an O vacancy with added 2 F near the interface of amorphous HfO2 on amorphous In3GaZn2O8, 0.1 Å into the amorphous HfO2 from interface 1; TASK (remark: one site in one model; one charge is only metastable; the glass itself may hold the carrier; the same calculation in HSE06 missed its lab check); transition level above valence band of amorphous In3GaZn2O8 (+1/0) -0.66 eV